Calculated properties

formula & system & theory & remark & thermodynamic threshold energy at 0 K [eV] \\
\hline
gas-phase dissociative ionization e⁻ + W(CO)4(NCMe) → W(CO)3(NCMe)⁺ + CO + 2 e⁻ & NCMe: acetonitrile & PBE0-D3(BJ)//ωB97X-D3(BJ) & not checked against measurements & 8.96 \\